Calculated properties

Task: estimate the GGA-PBEsol result for zirconium atoms randomly occupying aluminum lattice sites in RuAl (ruthenium monoaluminide) (Pm-3m) (Al-site fraction 12%, overall site fraction 6.1/100).
Answer: root-mean-square displacement of atoms from their ideal lattice positions 0.06 Å and maximum principal strain of any cell against the equal-volume ideal crystal, uncertainty up to 2 percentage points 0.2 %

Task: estimate the r²SCAN result for a Ga atom (bonded to 4 O; to 5 O without the defect; 3.30 Å from the defect) at an O vacancy holding one H (charge -1; as H on metal; the missing O was bonded to 2 Ga and 2 Zn; nearest metals Zn at 1.6 Å, Ga at 1.8 Å, Ga at 2.1 Å, Zn at 2.2 Å and Ga at 3.2 Å) in amorphous Ga-Zn mixed oxide with a molar Ga-to-Zn ratio of 5:1 (remark: not checked against measurements; a learned potential made the glass; metals trap two of the electrons; without the cell's charged background, about 0.2 eV higher per unit of positive charge; with the core hole its sign may differ).
Answer: initial-state Ga 1s core-level binding energy shift relative to the Ga average in the defect-free film 0.15 eV and initial-state ΔBE(Ga 1s) vs. the same atom without the defect 0.06 eV

Task: estimate the r2SCAN+rVV10 with HSE06 band edges result for Fe on the Mo site in 2H-molybdenum(IV) selenide (remark: less sure for a partly filled d or f shell; a charge may not be stable; this method missed its lab check).
Answer: double acceptor level (-/2-) above E_v 1.14 eV and double acceptor level (-/2-) below E_c 0.25 eV

Q: What does r2SCAN+rVV10 give for a 2-atom Ru cluster on hydroxylated monoclinic HfO2(-111), with 2.3 terminal OH and 2.3 bridging OH per nm² (lowest flat-lying form)?
A: The r_min(Ru-Ru) within the cluster is 2.16 Å, the shortest bond length to surface O is 2.01 Å, the sum of the Bader charges of the cluster atoms is 0.19 e, the net Hirshfeld spin moment of the cluster is 2.0 μB and the metal–support adhesion energy of the whole cluster, with the free cluster held in its adsorbed shape (positive if bound) is 3.24 eV.

Task: estimate the RPBE+D4 result for Ru at the coincidence interface of Ir(111) with two sheets of graphene (one solute atom per 0.83 nm², matched at 13:16 surface cells, rotated by 13.9°, graphene strained by -0.5% and -0.5%) (remark: the same calculation in r2SCAN missed its lab check; an idealized interface, with no sites tried inside the graphene).
Answer: segregation-induced change in the ideal work of separation per solute atom left on the graphene side (Rice-Wang, negative = embrittling) 5.77 eV

Q: What does ωB97M-V/SMD//B3LYP-D4 give for the second intermediate in the aqueous cleavage of the Si-Ge bond of Si(OH)3-GeH3 (a cluster model of SiGe) by water (helped by H3PO4) (3 further explicit waters, etchant at 1 mol/L, associative path; at this point: with the bond broken and a new group on the center)?
A: The charge of the central Si in Knizia's intrinsic atomic orbital scheme is 1.95 e and the intrinsic atomic orbital (IAO) charge of the departing germanium is -0.34 e.

Q: What does r2SCAN on r2SCAN+rVV10 geometries give for HfS2 (P-3m1) with Nb on 2.08% of the Hf sites (3.1×10²⁰ cm⁻³) (bulk layered crystal, periodic array of neutral dopants, at the undoped r2SCAN+rVV10 lattice, site symmetry 2/m, no spin-orbit coupling) (remark: not checked against measurements; another form is close in energy, and other methods may prefer it)?
A: The computed mean energy of the second-lowest majority-spin Nb d level in the gap above the valence band edge is 1.25 eV, the computed bottom of the second-lowest majority-spin Nb d level in the gap (above the valence band edge) is 1.11 eV, the computed top of the second-lowest majority-spin Nb d level in the gap (above the valence band edge) is 1.32 eV, the occupancy of the next-to-lowest majority-spin Nb d level within the gap is 0.0 % and the share on Nb of the second-lowest majority-spin Nb d level in the gap is 54 %.

Task: estimate the DD-PBE0 on HSE06 geometries result for Be on the Si site neighboring Cl on the C site in 4H-carborundum (P6_3mc) (4H polytype, charge 0, spin 1/2, on the hexagonal site of C and the quasi-cubic site of Si, about C1 symmetry, nucleus: Si with 4 C at 1.88 to 1.89 Å and 1 Si at 2.63 Å, 2.63 Å from the atom with the most spin).
Answer: atomic spin population (Voronoi partitioning) 0.057 electrons

Task: estimate the r²SCAN result for nickel substituted for silicon at the (112)[1-10] symmetrical tilt grain boundary in C11b-structured WSi2 (solute on the most highly compressed Si site, 0.82 nm² of boundary per solute atom) (remark: not checked against measurements).
Answer: segregation energy relative to a substitutional site in bulk WSi2 (negative = favorable segregation) -0.33 eV

Task: estimate the rev-vdW-DF2 result for the splitting of surface-bound Al(CH3)3I into adsorbed Al(CH3)3 and one iodine adatom on the aluminum-terminated (110) face of Al3Ta precovered with 8.6 carbon atoms per square nanometer (surface cell area 1.4 nm²) (remark: the layer has a lower arrangement that the search missed; the surface itself rearranges; counts from the reactant's rearranged layer; may include a further rebuilding of the surface; the saddle is mainly another motion than the bond's breaking).
Answer: d_TS(Al-I), breaking bond 3.10 Å, ν‡ (magnitude of the imaginary frequency, fixed slab) 54 1/cm and E_ZPE(TS) − E_ZPE(IS) -0.02 eV

Q: What does r2SCAN-D4//ωB97X-D3(BJ) give for the gas-phase ligand exchange MoHCp(CO)3 + AlCl3 → MoCpCl(CO)3 + AlHCl2 (remark: not checked against measurements)?
A: The heat of reaction ΔH at 298 K is 116.7 kJ mol⁻¹.

Q: What does HSE06 ΔSCF on r2SCAN geometries give for an In atom (neighbours O at 2.07, 2.14, 2.16 and 2.20 Å; H at 1.80 Å; nearest metal Ga at 3.03 Å; 1.8 Å from the defect) at an O vacancy holding two H (charge 0; as two H on metals; the missing O was bonded to 3 In; nearest metals In at 1.9 Å, In at 2.1 Å, In at 2.3 Å, In at 3.1 Å and Ga at 3.4 Å) in amorphous oxide with a metal composition of In:Ga:Zn = 2:1:1 (remark: not checked against measurements; a learned potential made the glass)?
A: The In 3d chemical shift in binding energy, referenced to the average of all In sites in the defect-free film is 0.23 eV.

Task: estimate the r²SCAN result for the 10 non-hydroxyl O atoms (those within 4 Å of the defect) at interstitial H (charge -1; as a hydroxyl; nearest metals Zn at 2.3 Å, Zn at 2.4 Å, Zn at 2.6 Å, Ga at 2.8 Å and Ga at 3.5 Å) in amorphous oxide with a metal composition of In:Ga:Zn = 1:2:1 (remark: not checked against measurements; a learned potential made the glass; metals trap two of the electrons, and in HSE06 such forms are almost never as stable as charge +1; includes a lasting rearrangement of the glass; without the cell's charged background, about 0.2 eV higher per unit of positive charge).
Answer: average initial-state O 1s core-level binding energy shift relative to the same atoms in the defect-free structure -0.08 eV

Task: estimate the rev-vdW-DF2 result for the elementary step Al(C2H5)3Cl* → Al(C2H5)3* + Cl* on D0₂₃-type ZrAl3(110) with Al termination (remark: this method missed its lab check; only an estimate, as no saddle converged; further bonds break past the saddle).
Answer: barrier height from the adsorbed reactant to the transition state 0.31 eV

Task: estimate the RPBE//rev-vdW-DF2 result for the reaction CH2NH* → CH2N* + H* on Al/Cu-terminated θ-CuAl2(101) (remark: not checked against measurements).
Answer: ΔE_r (each adsorbed species calculated separately) 0.37 eV

Q: What does ωB97M-V/SMD//B3LYP-D4 give for the aqueous oxidation of the Si-H bond of Si(OSiH3)3-H (a cluster model of silicon's native oxide) by Br2 (3 further explicit waters, etchant at 1 mol/L, one-step oxidation) (remark: this method missed its lab check)?
A: The electronic energy of the reactant complex relative to the isolated reactants is -28.6 kJ mol⁻¹, the electronic energy of the transition state relative to the separated reactants (Si-O forms, H-Br forms, Si-H breaks and Br-Br breaks) is 0.7 kJ/mol and the relative electronic energy of the product complex (separated reactants set to zero) is -311.7 kJ mol⁻¹.

Task: estimate the DD-r2SCAN result for substitutional Sn neighboring a C interstitial defect in elemental silicon-I (spin magnetic moments of 0 and 1 μB in charge states 0 and -1, respectively).
Answer: acceptor level (0/-) above E_v 1.00 eV and acceptor level (0/-) below E_c 0.15 eV

Task: estimate the G0W0 from r2SCAN + r2SCAN relaxation energies result for Mo on Zr's site in ZrSiO4 (I41/amd) (remark: less sure for a partly filled d or f shell; the host's gap may be too narrow; not converged with the cell's size; not checked against measurements).
Answer: double donor level (2+/+) above E_v 2.01 eV

Q: What does RPBE give for ZnSe (zinc monoselenide) (F-43m) (shear plane (111), shear direction [11-2], remaining stresses zero) (remark: not checked against measurements; another distortion may set in much earlier)?
A: The shear strain (engineering) at peak stress is 49 %.

Task: estimate the r²SCAN result for an In atom (bonded to 6 O; to 5 O without the defect; 3.51 Å from the defect) at an O vacancy (charge +2; the missing O was bonded to 1 In and 3 Ga; nearest metals Ga at 1.8 Å, Ga at 2.3 Å, In at 2.8 Å, Ga at 3.2 Å and Ga at 3.5 Å) in amorphous In-Ga oxide (In:Ga = 1:2) (remark: not checked against measurements; a learned potential made the glass; without the cell's charged background, about 0.2 eV higher per unit of positive charge; with the core hole its sign may differ).
Answer: initial-state In 1s core-level binding energy shift relative to the In average in the defect-free film 0.08 eV and initial-state ΔBE(In 1s) vs. the same atom without the defect 0.24 eV

Q: What does PBEsol on r2SCAN geometries give for K on the Ti site in TiC (titanium(IV) carbide) (Fm-3m) (chemical potentials bounded by the elemental phases or spontaneous vacancy formation, competing compounds not considered) (remark: not checked against measurements)?
A: The solution energy of K under Ti-rich conditions, relative to bulk K is 10.51 eV and the solution energy of K under C-rich conditions, relative to bulk K is 9.84 eV.

Task: estimate the HSE result for interstitial O near the a-HfO2/a-Al2O3 interface (d = 1.8 Å from interface 1 into a-HfO2, first shell: 2 Al / 1 O (charge +2), 4 Al (charge -2)) (remark: one site in one model; a metastable level; the glass itself may hold the carrier; the defect moves or rebonds away from this site; its depth differs with its charge; this method missed its lab check).
Answer: E_t − E_v (+2/+1), a-HfO2 0.87 eV, (+2/+1) charge transition level below the CBM of amorphous HfO2 4.68 eV, E_t − E_v (+2/+1), a-Al2O3 1.02 eV, (+2/+1) charge transition level below the CBM of amorphous Al2O3 4.42 eV, E_t − E_v (+1/0), a-HfO2 0.54 eV and (+1/0) charge transition level below the CBM of amorphous HfO2 5.02 eV

Q: What does LAK with a full core hole on r2SCAN geometries give for an O atom (neighbours Zn at 1.88 Å (which has 4 O), In at 2.09 Å (5 O), In at 2.09 Å (6 O)) in amorphous InGaZnO4 cooled from the melt at 3 K/ps (defect-free quenched configuration #8, spectral broadening 1 eV, measured ZnO peak used as the energy calibration standard) (remark: not checked against measurements; a learned potential made the glass)?
A: The O K-edge absorption cross section at the 1st of 3 peaks is 1.00 Mb, the σ_peak (O K-edge, 2nd of 3 peaks) is 0.59 Mb and the σ_abs at the 3rd of 3 O K-edge peaks is 0.52 Mb.

Task: estimate the HSE06 on r2SCAN+rVV10 geometries result for rock salt Al0.67Sc0.33N with Mg on 8.33% of the cation sites and Si on 8.33% of the cation sites (stress-free, one quasi-random Al24Sc16Si4Mg4N48 cell) (remark: not checked against measurements).
Answer: highest occupied level relative to that of the wurtzite phase, aligned at the anions 0.78 eV and lowest unoccupied level relative to that of the wurtzite phase, aligned at the anions -0.59 eV